DFT results

| compound | space group | system | functional | remark | quadrupole coupling eQVzz/h of ⁴⁷Ti [MHz] |
|---|---|---|---|---|---|
| rutile titanium dioxide | - | pair made of aluminum substituting for titanium and the oxygen vacancy (Al_Ti–V_O), charge 0, spin 1/2, about C1 symmetry, nucleus: Ti with 6 O at 1.99 to 2.08 Å, with the most spin | DD-PBE0 on HSE06 geometries | not checked against measurements | 28.1 |
| HZO | Pc, No. 7 | titanium substituting for hafnium (Ti_Hf), polar orthorhombic phase, Hf and Zr in alternate (001) planes, charge +1, spin 1/2, about C1 symmetry, nucleus: Ti with 7 O at 1.89 to 2.30 Å, part of the defect, 2.14 Å from the atom with the most spin | PBEsol on HSE06 geometries | not checked against measurements; a lower, rearranged state exists | 32.5 |